We ran HISS on an Ag interstitial defect in corundum (Al2O3) (net spin 0 μB at charge +1 and 1 μB at charge 0) (remark: the same atoms are lower as another defect; one charge is never the lowest (negative U)) and found that its mass-weighted structural difference ΔQ = (Σ mi ΔR_i²)^½ between charge states +1 and 0 is 4.20 amu^½ Å and its max. atomic displacement, +1/0 is 0.32 Å.
When a Cl atom (in Cl2HSi; bonded to Si; Cl-Si 2.04 Å) of reacted SiHCl3 (split into Cl2HSi (on O) and Cl (on Zn)) on hydroxylated (0001) surface of wurtzite ZnO with 5.6 bridging OH groups per nm² (coverage 0.92 per nm²) is calculated with r²SCAN+rVV10 (remark: the slab has an unscreened polarization field; other products may be lower), the z coordinate relative to the highest non-hydrogen atom of the slab without adsorbate is 3.6 Å.
We ran DD-PBE0 on HSE06 geometries on a Ti–vacancy defect pair (Ti(Mg)–V(O)) in MgO (charge +1, spin 1/2, about C2v symmetry, nucleus: O with 5 Mg at 2.11 to 2.12 Å and 1 Ti at 2.13 Å, 2.13 Å from the atom with the most spin) (remark: the sign means little, as η is near 1) and found that its ¹⁷O quadrupole coupling constant is 0.72 MHz.
We ran HISS on a W–vacancy defect pair (W(In)–V(Zn)) in InGaZnO4 (space group P2/m) (with its cations ordered, on the In site with 6 O neighbours at a mean 2.19 Å, net spin 0 μB at charge +1 and 1 μB at charge 0) (remark: such values missed their lab check) and found that its E_opt (vertical), electron photoionization to the conduction band from charge 0 is 1.94 eV and its vertical transition energy for radiative hole capture, initial charge state 0 is 2.10 eV.